Calculated properties

Q: What does GGA-PBE give for Fe4Co3Pt (space group P4/mmm)?
A: The ΔH$_f$ is -0.05 eV per atom.

Q: What does PET-OMat-S+D3(BJ) (machine-learned potential) give for a free-standing 2D crystal of BiSbSeTe$_2$ (space group P2/m) (layer number N = 1)?
A: The ΔH$_f$ is -0.18 eV per atom.

Q: What does rSCAN give for ordered In$_{0.5}$Ga$_{0.5}$S$_{0.5}$Se$_{0.5}$ (space group R3m) (remark: doubtful: it includes the strain energy of another functional's geometry)?
A: The ΔH$_f$ is -0.70 eV per atom.

Task: estimate the GGA-PBE result for Al$_3$BSb$_4$ (space group P$\bar{4}$3m).
Answer: ΔH$_f$ 0.07 eV per atom

Task: estimate the r2SCAN+rVV10 result for SnPb3O4 (space group I4mm).
Answer: ΔH$_f$ -1.33 eV per atom

Q: What does GGA-PBE give for ordered Mg$_{0.5}$Zn$_{0.5}$O (space group P3m1)?
A: The ΔH$_f$ is -2.02 eV per atom.

Task: estimate the vdW-DF result for Sr$_2$TiNbO$_6$ (space group P4/mmm) (remark: doubtful: it includes the strain energy of another functional's geometry).
Answer: ΔH$_f$ -3.30 eV per atom

Q: What does GGA-PBEsol give for KF (space group Fm$\bar{3}$m)?
A: The ΔH$_f$ is -2.90 eV per atom.
In the lab, it shows a formation enthalpy of -134.46 kcal/mol, or -2.9154 eV/atom (rock-salt).